DFT results

Task: estimate the LDA result for In3As2Sb (Cm).
Answer: volume 29.8 Å³ per atom

Q: What does PBEsol give for Pb3Hg2Te5 (C2/m) (-1.2% biaxial strain in the (100) plane)?
A: The volume is 30.4 Å³ per atom.